rhombohedral SbSeCl [R-3m], two-dimensional structure, N = 3 layers by TASK (remark: doubtful) → ionization potential 6.49 eV
rhombohedral NaCd4P3(11-20) surface [R-3m], 8.6 Å thick layer by HSE06 hybrid DFT → ionization potential 4.96 eV
NiAs-type BaO [P63/mmc], (11-20) surface, 11.2 Å film by DFT (PBEsol) → ionization potential 2.08 eV; vs experimental value: BaO (Fm-3m): ionisation energy = 5 eV (photoemission threshold)
ZrTiSnS6, Zr_Sn[0] in a sheet, calculated in a cell of 36 atoms by DFT-LDA → ionization potential 6.50 eV
tetragonal Zn2SiO4(1 0 1) surface [I-42m], 8.1 Å thick layer by DFT-LDA → ionization potential 7.33 eV
AgCuF3 [Pnma], (100) surface, 5.5 Å film by HSE06 hybrid DFT (remark: doubtful) → ionization potential 7.34 eV
monoclinic SrSO3(0 1 0) surface [P21/m], 10.5 Å thick layer by DFT-LDA → ionization potential 6.01 eV
SrGeSe3 [C2/m], (001) surface, 4.7 Å film by DFT (PBEsol) → ionization potential 5.49 eV
RbBeCl3 [Cmc21], (010) surface, 20.6 Å film by HSE06 hybrid DFT → ionization potential 7.65 eV
BiSbSeTe2 [R-3m], sheet, 2 layers by rVV10 → ionization potential 5.22 eV
rhombohedral InGa3BP5(11-20) surface [R3m], 7.6 Å thick layer by DFT (PBEsol) → ionization potential 5.28 eV
Ga5P2As2Sb [C2], (100) surface, 13.4 Å film by TM → ionization potential 4.79 eV